## ruthenium metal (Ru) [P63/mmc], substitutional-interstitial Al-B pair (Al on the Ru site), 96-site cell, d_pair = 3.31 Å, 3 host neighbors in common, CN(B–Ru) = 6
r²SCAN results
remark: not checked against measurements; the interaction reaches far, so further shells and periodic images may matter
binding energy (positive for attraction): 0.137 eV

## molybdenum (Mo) [Im-3m], complex of substitutional Cu_Mo with off-centre F_Mo, cell with 108 lattice sites, actual separation 3.29 Å, nominal site separation 2.73 Å, 1 bridging host atom, F 5-fold coordinated to Mo
r²SCAN results
remark: this method missed its lab check on indium's pairs in Cu and Ag; may include binding to the vacancy beside F; the interaction reaches far, so further shells and periodic images may matter
binding energy (positive for attraction): 0.213 eV